| compound | symmetry | case | functional | remark | result |
|---|---|---|---|---|---|
| wurtzite CdSe | - | neutral Vac_Cd, supercell of 36 atoms | DFT-LDA | doubtful | net spin magnetic moment per cell 0.434 μB; maximum atom-resolved spin moment 0.082 μB |
| Ag4Br3Cl | Pm-3m | Li substituting for Ag (next to 4 Br and 2 Cl), 1 in 16 | SevenNet-l3i5 (machine-learned potential) | - | substitutional energy -2.47 eV |